Within r2SCAN meta-GGA, CoPdIn2 in P4/mmm is found to have a density of states at the Fermi level of 0.37 per eV per atom.
Within r2SCAN meta-GGA, Rh4Y3Zn in R-3m is found to have a mean atomic volume of 18.2 Å^3/atom.